Simulation summary

According to DFT-PBEsol, Zr4PtCu (I422) has a near-Fermi-level density of states (DOS, window half-width ≈ 0.2 eV) of 1.067 states/eV per atom.
At the PBEsol+D3(BJ) level, trigonal GaAlPAs (P3m1, No. 156) (biaxially strained by +3% in the (0001) plane) shows an average electron effective mass of 0.10 m_0.
According to GLLB-SC, triclinic C16H24B2P2 (P-1, No. 2) (remark: doubtful) has a hole effective mass (harmonic mean over directions) of 2.708 m_0.
At the HISS level, rhombohedral IrCo2PtAl4 (R-3m, No. 166) (remark: doubtful) shows a volume of 13.1 Å^3/atom.
According to rVV10, α-O (C2/m) (-1.5% biaxial strain in the (100) plane) has an average electron effective mass of 2.28 m_0.
At the DFT-PBEsol level, monoclinic InTaO4 (-2% strain applied along the [100] axis) (remark: doubtful) shows a hole effective mass (harmonic mean over directions) of 2.072 m_0.
According to MACE-MPA-0 (machine-learned potential), hexagonal K2AgAuS2 (P-6m2, No. 187) (remark: without LO-TO splitting) has a maximum zone-center phonon frequency (no LO-TO splitting) of 186 cm-1.
At the vdW-DF2 level, tetragonal BaMn2Sn2 (I4/mmm, No. 139) shows a computed energy band gap of 0.00 eV.